DFT results

Compound & Space group & Case & Theory & Result \\
\hline
ordered Mg$_{0.375}$Cd$_{0.375}$Zn$_{0.25}$S & C2/m & P = 3 GPa & vdW-DF-cx & V/N 17.7 Å^3/atom \\
NbKS$_3$ & R3m & - & revPBE & formation energy per atom -0.93 eV per atom \\